{"compound": "4H-SiC", "system": "magnesium on the silicon site paired with titanium on the silicon site, 4H polytype, charge 0, spin 1, on the quasi-cubic site of Si and the quasi-cubic site of Si, about C1 symmetry, nucleus: Si with 4 C at 1.85 to 1.88 Å, 1.85 Å from the atom with the most spin", "method": "DD-PBE0 on HSE06 geometries", "remark": "the ground state is unsure; the isotropic part lacks core polarization", "isotropic HFCC of ²⁹Si [MHz]": 13.2, "axial component b of the ²⁹Si hyperfine tensor (A∥ = a + 2b) [MHz]": 0.31}